{"compound": "Ni at the Σ9 symmetric tilt boundary with GB plane (221) and tilt axis [1-10] in bcc Mo", "system": "Mo substitutional site, 0.8 Å off the boundary plane, 1 solute/0.89 nm²", "method": "r²SCAN", "remark": "this method missed its lab check", "segregation energy from substitutional solution in bulk molybdenum (negative when the solute is bound) [eV]": -1.40}